Simulation summary

compound	case	theory	rise of the Ni (at 109.9 fs) [Å]	rise of the Ni (at 141.7 fs) [Å]	rise of the Ni (at 185.42 fs) [Å]
bare NiSi(010), in the setting Pnma, whose b is the shortest axis	recoil ejection of Ni from the surface, kick along the outward normal to the Ni atom, which has 3 Ni-Ni and 4 Ni-Si bonds to the surface and lies 0.03 Å below the highest atom, 1.13 nm² cell at 0 K, one trajectory after a recoil of 7.637 eV	r²SCAN molecular dynamics	3.54	4.02	4.51